{"formula": "NaSiO(OH)3", "sg": "P-31c", "xc": "r²SCAN+rVV10", "magnetic moment per atom [μ_B/atom]": 0.00}
{"formula": "K2HF", "sg": "R-3m", "xc": "r²SCAN", "volumetric mass density [g/cm^3]": 2.00, "energy relative to competing phases [meV atom⁻¹]": 5, "cohesion energy [eV per atom]": 2.83}